* Ag2CuSn [Pmm2], -0.8% biaxial strain in the (001) plane: PBEsol mean density of states in a window of roughly ±0.2 eV centred on E_F 0.276 states/eV per atom, avg. in-plane stress (+ = tension) -0.843 GPa
* In2GaAlSe6 [Cm]: PBEsol formation enthalpy -0.55 eV per atom
* cubic HgCr2S4 (mercury chromium sulfide) [Fd-3m], +1.5% uniaxial deformation along [001], cell otherwise fixed: PBEsol mean nearest-neighbour (NN) spacing 2.409 Å, distance from mercury to the closest atom in its first coordination shell 2.513 Å, largest Hg–ligand distance in the first coordination shell 2.513 Å
* rhombohedral Mg2Pt3Zn [R-3m]: MACE-MPA-0 (machine-learned potential) atomic volume 16.9 Å³/atom